Simulation summary

VMoN2 in #149 by optB88-vdW => calculated VBM–CBM gap 0.00 eV
YIn2GaN4 in #156, on the lattice of ScIn2GaN4 by TPSSh => calculated VBM–CBM gap 1.40 eV
Li2NaInCl6 in #146, on the lattice of Li2AgInCl6 by rSCAN => calculated VBM–CBM gap 4.34 eV
pyrite-type cadmium peroxide by DSH => calculated VBM–CBM gap 4.39 eV
Ac3O4Br in #123 by DFT-HSE06 => calculated VBM–CBM gap 3.51 eV
MgZr3N in Pmmm, at 8 GPa by OFR2 => calculated VBM–CBM gap 0.00 eV
ordered Ti0.5Zr1.5NbN3 in #187 by optB88-vdW => calculated VBM–CBM gap 0.00 eV
Cu2CdPbS2Se2 in #5 by DFT-HSE06 => calculated VBM–CBM gap 0.00 eV
NbZn6Sn in #123, on the lattice of NbPd6Sn by HSEsol+SOC => calculated VBM–CBM gap 0.00 eV
Cu2SiSe3 in #44 by r²SCAN+D3(BJ) => calculated VBM–CBM gap 0.00 eV
Y3Ru2Ni in #123, -1% biaxial strain in the (110) plane by DFT-PBEsol => calculated VBM–CBM gap 0.00 eV
YPtAs in #187 by PBEsol+SOC => calculated VBM–CBM gap 0.00 eV